Calculated properties

At the r²SCAN level, B in place of Si at the interface of C54-TiSi2(311) on Si(111) (0.43×10¹⁴ per cm²) (remark: another sort of site lies lower; a nearly equal site gives another shift; an idealized interface; this method failed its lab check) shows an electron Schottky barrier height shift, doped minus undoped of 0.04 eV.

At the r²SCAN+rVV10 with HSE06 band edges level, Ca3BN3(110) with a NbGa3(112) overlayer (remark: this method failed a lab check: a barrier's change between two metals on one substrate) shows an n-type SBH of 0.32 eV and a p-type SBH of 0.97 eV.

According to r²SCAN+rVV10, tetragonal YSi2(103) deposited on GeSe(100) (remark: this method failed a lab check: work of separation) has an ideal work of separation of 0.67 J/m^2.

According to r²SCAN+rVV10, K3AuO(110) deposited on RbLaS2(10-14) has an ideal work of separation of 0.72 J/m^2, a shortest nearest-neighbor distance across the interface of 2.15 angstrom and an interfacial dipole energy of -3.36 eV.

According to r²SCAN+rVV10, Fm-3m GeTe(110) on Pca21 ZrO2(110) has an ideal work of separation of 0.78 J/m^2, a shortest nearest-neighbor distance across the interface of 1.88 angstrom and an interfacial dipole energy of 1.18 eV.

According to r²SCAN+rVV10, Fm-3m PbS(100) on P213 ZrOS(100) has an ideal work of separation of 1.21 J/m^2, a shortest nearest-neighbor distance across the interface of 2.51 angstrom and an interfacial dipole energy of 0.26 eV.

According to r²SCAN, Ga in place of Si at the interface of Al(001) on Si(001) (1.69×10¹⁴ per cm²) (remark: another sort of site lies lower; the contact is strongly strained; an idealized interface; this method failed its lab check) has an E(Al site, 2nd atomic layer of Al) − E(main interface site) of -0.17 eV and an energy difference ΔE for Al-site substitution in bulk-like Al, measured from the main interface site of 0.07 eV.

According to r²SCAN+rVV10, InP(100) covered by ZnTe(100), coincidence cell 2 (remark: this method missed its lab check) has a band offset CBM(ZnTe) − CBM(InP) of 1.18 eV.

At the r²SCAN+rVV10 level, C(0001) (graphite type) covered by CuAu(101) (remark: this method failed its lab check) shows an ideal work of separation of 0.48 J/m^2, an interfacial work of adhesion (bounded above by 2γ of the metal) of 0.48 J/m^2 and a contact angle of 131 degrees.

According to HSE06 + spin-orbit coupling, the junction between CdS0.9375Te0.0625 and AlP0.375Sb0.625, (110) orientation, at the in-plane lattice constant of InP (remark: this method failed a lab check: barrier for electrons) has a band offset CBM(AlP0.375Sb0.625) − CBM(CdS0.9375Te0.0625) of 0.846 eV.

According to a dielectric-dependent hybrid + spin-orbit coupling, Ba0.5Ca0.5TiO3/YSc0.5In0.5O3 on Ba0.5Ca0.5TiO3(001) (remark: this method failed a lab check: barrier for electrons) has a band offset CBM(YSc0.5In0.5O3) − CBM(Ba0.5Ca0.5TiO3) of 2.849 eV.

At the r²SCAN with HSE06 band edges level, the AlGaN2(10-10)–NbB2 interface (remark: this method failed its lab check) shows an n-type SBH of 1.35 eV and a p-type SBH of 2.83 eV.